First-principles data

We ran r2SCAN meta-GGA on RuLaSi3 [I4mm, tetragonal] and found that its bulk modulus is 120 GPa. When Sn5Cu6 [C2/c, monoclinic] is calculated with r2SCAN meta-GGA, the density is 8.33 g/cm³, the energy above competing phases is 19 meV/atom, the cohesive energy is 3.59 eV/atom and the states at Fermi level is 0.30 per eV per atom. In experiments on Sn5Cu6 (η, P63/mmc), the density is 8.28 g/cm³ (298 K). We ran RPBE on the (210) surface of NbZrAs [Pnma, orthorhombic] and found that its adsorption energy of H by RPBE is -1.01 eV, its adsorption energy of N by RPBE is -2.02 eV and its adsorption energy of H less that of N by RPBE is 1.011 eV. When TaMnO4 [P-1, triclinic] is calculated with r²SCAN+U, the bulk modulus is 177 GPa.